Computed values

formula & system & functional & remark & Δ‡G at 25 °C (greatest increase from the reactants or any preceding local minimum) [kJ/mol] & log10 k (Eyring, per bond, k in s⁻¹, 25 °C, 1 M etchant) \\
\hline
acidic Al–P hydrolysis (cluster: AlCl₂(H₂O)-PH₂, model for: AlP, etchant: aq. H₃O⁺) & 3 further explicit waters, etchant at 1 mol/L, hydrolysis & ωB97M-V/SMD//B3LYP-D4 & this method missed its lab check; the metal has fewer neighbors than in many solids, so may react far more easily than its film; the metal may hold too few waters; ωB97M-V's barriers on metals are below measured ones & 46.0 & 4.7 \\
H$_{3}$O⁺-assisted hydrolysis of GaCl$_{2}$(H$_{2}$O)–OGa(OH)$_{2}$(H$_{2}$O) (a cluster mimicking Ga$_{2}$O$_{3}$) at the Ga–O bond in water & 3 further explicit waters, etchant at 1 mol/L, hydrolysis & PBE0-D3(BJ)/SMD//B3LYP-D4 & this method missed its lab check; the metal has fewer neighbors than in many solids, so may react far more easily than its film; the metal may hold too few waters; ωB97M-V's barriers on metals are below measured ones; forms with a further bridge, which can be much lower, were left out & 27.3 & 8.0 \\
the aqueous cleavage of the Ge-Si bond of Ge(SiH3)(OH)2-SiH3 (a cluster model of SiGe) by OH⁻ & 2 further explicit waters, etchant at 1 mol/L, associative path & ωB97M-V/C-PCM//B3LYP-D4 & this method missed its lab check; ωB97M-V's barriers for Ge and SiGe are far above those from measured etch rates & 50.7 & 3.9 \\
acid hydrolysis of the Si–O bond in SiF$_{3}$-OGa(OH)$_{2}$(H$_{2}$O) (gallium silicate cluster model) with H$_{3}$O⁺ in aqueous solution & 3 further explicit waters, etchant at 1 mol/L, associative path & PBE0-D3(BJ)/SMD//B3LYP-D4 & this method missed its lab check; the metal has fewer neighbors than in many solids, so may react far more easily than its film; the metal may hold too few waters; forms with a further bridge, which can be much lower, were left out & 42.8 & 5.3 \\